First-principles data

Within MACE-MPA-0 (machine-learned potential), a neutral Li interstitial in Na2Te (Fm-3m, cubic) (24-atom supercell, Te-rich conditions) is found to have a defect formation energy of -0.06 eV.
Within vdW-DF2, a sheet of TiSSe (P63mc, hexagonal) (1 monolayer) is found to have a density of states within about 0.2 eV of the Fermi level of 0.239 states/eV per atom.
the (010) marcasite-type CuSe2 surface (9.2 Å thick layer) was studied in DFT (PBEsol), where its work function equals 5.12 eV.
Within hybrid DFT (HSE06), a sheet of HfSe2 is found to have an electron affinity of 4.78 eV.